Task: estimate the PBEsol (partly with r2SCAN force constants) + T-matrix result for In at the C position in 3C-SiC [F4̄3m] (q = +2, 3 unpaired spins) (remark: not checked against measurements; the defect's scattering is probably a little low; a weak resonance can come from the cell's size; leaves out scattering by the defect's spin or reorientation; from a small supercell, whose images affect the defect strongly).
Answer: resonant phonon-scattering frequency 2.6 THz